Calculated properties

P21/c TaON(100) on Ia-3 Lu2O3(100); r2SCAN+rVV10; interface separation energy: 1.83 J/m2; shortest nearest-neighbor distance across the interface: 1.84 Å; interface dipole (ID): 0.231 eV
MnFe₄CoRh₂ (P4mm); r2SCAN meta-GGA; maximum magnetic moment on an individual atom: 3.67 μ_B; magnetization: 2.19 T; magnitude of the spin polarisation of the Fermi-level density of states: 26 %; energetic preference for ferromagnetism over the lowest-lying alternative ordering: 34 meV per magnetic atom